Calculated properties

compound  space group  case  functional  remark  formation energy E$_f$ [eV]
SnBiSbTe$_4$  -  neutral tellurium vacancy (V$_{Te}$) (next to 3 Sb and 3 Sn) in a sheet, relative to the pure elements, supercell of 28 atoms  GGA-PBEsol  -  1.97
hexagonal ordered MoS$_{0.5}$Se$_{1.5}$  P$\bar{6}$m2, hexagonal  neutral selenium vacancy (V$_{Se}$) (site 1 of 3), relative to the pure elements, supercell of 36 atoms  MACE-MPA-0+D3(BJ) (machine-learned potential)  -  2.75
monoclinic SnGe$_2$Sb$_2$Te$_6$  Cm, monoclinic  neutral native antimony interstitial (Sb$_{i}$), relative to the pure elements, supercell of 33 atoms  PET-OMAD-S (machine-learned potential)  doubtful: it includes the strain energy of another functional's geometry  0.23
trigonal ordered Hf$_{0.75}$Zr$_{0.25}$S$_2$  P$\bar{3}$m1, trigonal  neutral sulfur vacancy (V$_{S}$) (site 3 of 4), relative to the pure elements, supercell of 36 atoms  r²SCAN  doubtful: it includes the strain energy of another functional's geometry  4.29
monoclinic ordered Si$_{0.5}$Ge$_{0.5}$  Cm, monoclinic  neutral silicon vacancy (V$_{Si}$) (next to 1 Ge and 3 Si), in the germanium-rich limit, using a cell of 36 atoms  GGA-PBEsol  -  2.65
rhombohedral gallium phosphide (GaP)  R$\bar{3}$m, rhombohedral  neutral phosphorus-on-gallium antisite defect (P$_{Ga}$), in the gallium-rich limit, using a cell of 28 atoms  PET-MAD-S 1.6+D3(BJ) (machine-learned potential)  -  3.12
rhombohedral RuNiGe$_4$  R$\bar{3}$m, rhombohedral  neutral nickel vacancy (V$_{Ni}$), relative to the pure elements, supercell of 24 atoms  r²SCAN  doubtful: it includes the strain energy of another functional's geometry  1.51
GeSi2N4  Cc  neutral Ge vacancy, 28-atom cell, from the pure elements  LAK  doubtful: it includes the strain energy of another functional's geometry  7.97
cubic RuRhAgAl  F$\bar{4}$3m, cubic  neutral aluminum-on-ruthenium antisite defect (Al$_{Ru}$), relative to the pure elements, supercell of 32 atoms  MACE-MPA-0 (machine-learned potential)  -  -1.48
monoclinic ordered Sn$_{0.2}$Ge$_{0.8}$S$_{0.2}$Te$_{0.8}$  Cm, monoclinic  neutral tellurium vacancy (V$_{Te}$) (site 4 of 4), relative to the pure elements, supercell of 30 atoms  PET-OMAD-S (machine-learned potential)  -  1.68
trigonal ordered HgS$_{0.5}$Se$_{0.5}$  P3m1, trigonal  neutral selenium vacancy (V$_{Se}$), -3% biaxial (0001) strain, 36-atom supercell, elemental reference states  r2SCAN+D3(BJ)  doubtful: it includes the strain energy of another functional's geometry  1.42
Ti2WMoSi4  Pmm2  neutral W-on-Ti antisite (next to 4 Mo, 6 Si and 2 Ti), 32-atom cell, from the pure elements  GGA-PBE  doubtful: it includes the strain energy of another functional's geometry  1.23